| Formula | Case | Method | Remark | Result |
|---|---|---|---|---|
| rock salt-type ZnO:Mn (25% of cations) | stress-free, one quasi-random Zn36Mn12O48 cell | r²SCAN | the same calculation in r2SCAN+rVV10 missed its lab check; an electronic state is unsure; a structure has almost no gap, so the k-mesh may be too coarse | E − E_wz 151.8 meV per formula unit |
| ZnO (zinc(II) oxide) | cobalt on the zinc site, charge +1, 4 unpaired electrons, no free-carrier scattering, averaged over directions | r2SCAN + T-matrix and Boltzmann transport | this method missed its lab check on dopants that give free carriers; the defect's scattering is probably a little low; leaves out scattering by the defect's spin or reorientation; the change in the bonds probably reaches beyond the atoms calculated | lattice thermal conductivity (LTC) with 1 × 10^17 defects/cm^3 at T = 300 K 48.1 W/mK; lattice thermal conductivity at 300 K for a defect concentration of 1 × 10¹⁸ cm⁻³ 48.0 W/mK; k_L (300 K, defect conc. 1e19 cm⁻³) 47.6 W/mK; lattice thermal conductivity κ_L (300 K, 1e20 defects/cm³) 43.7 W/mK; κ_ph (T = 300 K, n_def = 1 × 10²¹ cm⁻³) 28.2 W/mK |